Computed values

Formula; System; Functional; Remark; Zero-point correction to the solution energy at the most stable site (from triplet S2 gas) [eV]
added sulfur atom in amorphous Ta4N5; averaged over the simulated samples; r2SCAN meta-GGA; "not checked against measurements; a most stable site has a host atom moved to another place, and a lower one may have been missed; a site's energy may be too low, if the glass itself settled; a learned potential made the glass"; 0.04